TaWGe2Si2 (space group Amm2) / r2SCAN+SOC (remark: doubtful: it includes the strain energy of another functional's geometry) / formation enthalpy -0.14 eV per atom
TiV$_{4}$Si$_{3}$ (space group I4/mcm, tetragonal), (001) biaxial strain, ε = -2.4% / PBE (remark: doubtful: the average over energy may be far from the value at the Fermi level itself, and can even change the other way) / density of electronic states g(E) within roughly 0.4 eV on either side of the Fermi level 0.870 states/eV per atom
w-BN (space group P6$_{3}$mc, hexagonal), uniaxial strain ε = +2% along [1-100] / HSE06@PBE / theoretical VBM–CBM gap 6.54 eV [observed: unstrained BN (hexagonal, P63/mmc): band gap = 5.9 eV]
CoZnO$_{2}$ (space group Cm, monoclinic), (001) biaxial strain, ε = -2% / BLYP / volume 12.4 A^3/atom